Relaxed structures from a DFT study of the reaction SiH(CH3)3* → SiH(CH3)2* + CH3* on Mo(110) precovered with 4.5 N(CH3)2 per nm²

They can include metastable forms and reference structures, such as a clean host or a free molecule. Learned potentials proposed many of the starting structures, and made any amorphous part.

A slab (C10H30Mo64N5), relaxed in rev-vdW-DF2 with the first 32 atoms held:
109
Lattice="10.9074 0 0 -3.6358 10.2836 0 0 0 27.5" pbc="T T F"
Mo 0 0 6
Mo 2.727 0 6
Mo 5.454 0 6
Mo 8.181 0 6
Mo -0.909 2.571 6
Mo 1.818 2.571 6
Mo 4.545 2.571 6
Mo 7.272 2.571 6
Mo -1.818 5.142 6
Mo 0.909 5.142 6
Mo 3.636 5.142 6
Mo 6.363 5.142 6
Mo -2.727 7.713 6
Mo 0 7.713 6
Mo 2.727 7.713 6
Mo 5.454 7.713 6
Mo 0.909 1.285 8.226
Mo 3.636 1.285 8.226
Mo 6.363 1.285 8.226
Mo 9.089 1.285 8.226
Mo 0 3.856 8.226
Mo 2.727 3.856 8.226
Mo 5.454 3.856 8.226
Mo 8.181 3.856 8.226
Mo -0.909 6.427 8.226
Mo 1.818 6.427 8.226
Mo 4.545 6.427 8.226
Mo 7.272 6.427 8.226
Mo -1.818 8.998 8.226
Mo 0.909 8.998 8.226
Mo 3.636 8.998 8.226
Mo 6.363 8.998 8.226
Mo 0.902 5.148 10.448
Mo -0.019 7.712 10.447
Mo 2.74 7.702 10.437
Mo 5.438 7.727 10.441
Mo 1.834 10.267 10.446
Mo 2.692 0.016 10.481
Mo 8.142 0.023 10.47
Mo 4.592 2.55 10.491
Mo -0.871 2.554 10.482
Mo 1.796 2.588 10.467
Mo 7.226 2.591 10.483
Mo -1.803 5.133 10.455
Mo 3.671 5.126 10.472
Mo 6.341 5.151 10.478
Mo -2.714 7.701 10.453
Mo -3.613 10.271 10.456
Mo 3.656 1.292 12.54
Mo 9.071 1.287 12.531
Mo 2.745 3.835 12.532
Mo 1.798 6.415 12.535
Mo 7.312 6.422 12.536
Mo 0.889 9 12.529
Mo 6.348 9.024 12.519
Mo 8.199 3.845 12.552
Mo -0.898 6.41 12.61
Mo -0.047 3.844 12.702
Mo 4.509 6.468 12.655
Mo -1.773 8.997 12.682
Mo 3.67 8.993 12.671
Mo 0.912 1.266 12.896
Mo 6.353 1.273 12.935
Mo 5.416 3.925 12.93
N 0.538 2.769 14.507
N 5.032 5.592 14.538
N 3.028 9.902 14.525
N -2.382 9.998 14.506
N 6.042 2.672 14.604
H 0.977 9.155 14.62
H 6.52 9.174 14.641
H 2.558 3.475 14.695
H 7.151 6.016 14.718
H 7.975 3.607 14.8
H 9.545 1.995 14.985
H 2.954 5.516 14.987
H 8.573 0.284 15.146
H 3.174 0.396 15.055
H 4.097 2.001 15.073
C 1.915 9.244 15.217
C 1.634 3.329 15.295
C 6.183 6.137 15.264
C 7.424 9.396 15.254
C 7.196 3.094 15.403
C -0.525 2.504 15.479
C 3.911 5.703 15.489
H 6.021 7.203 15.491
H 2.192 8.224 15.542
C 4.078 10.02 15.546
C -1.333 10.201 15.512
C 5.009 2.329 15.585
H 1.342 4.3 15.736
H 7.751 8.446 15.716
H 7.677 2.242 15.905
H -0.905 3.446 15.924
H 3.874 6.726 15.91
H 4.428 9.021 15.876
H -1.009 9.233 15.945
H 1.934 2.649 16.118
H 1.596 9.814 16.113
H 7.058 10.065 16.059
H 4.754 3.2 16.216
H 6.886 3.803 16.189
H 6.341 5.62 16.232
H 1.934 0.549 16.345
H 5.356 1.525 16.261
H -0.152 1.868 16.306
H 4.019 5.005 16.344
H 7.331 0.258 16.448
